Simulation summary

DD-r²SCAN run on β-gallium oxide, native oxygen interstitial, total magnetic moment 1 μB for q = -1 and 0 μB for q = -2, metastable configuration at q = -2 (remark: one charge is never the lowest (negative U); one vibration describes it poorly; the host also self-traps holes; such barriers missed their lab check, and real ones can be far lower) finished: Marcus barrier for hole capture in charge state -2 = 0.25 eV
DFT-r2SCAN run on hexagonal gallium nitride, phosphorus atom occupying a nitrogen lattice site next to a gallium monovacancy, μ_tot(q = 0) = 1 μB, μ_tot(q = -1) = 0 μB (remark: the same atoms are lower as another defect; it has rearranged away from the named sites; one charge would lose its carrier to a band; the carrier changes its orbital on the way; a real capture probably passes through an excited state; one vibration describes it poorly; from an extrapolated curve; such barriers missed their lab check, and real ones can be far lower) finished: electron capture barrier from Marcus theory (initial charge state 0) = 0.74 eV, Marcus barrier for hole capture in charge state -1 = 0.02 eV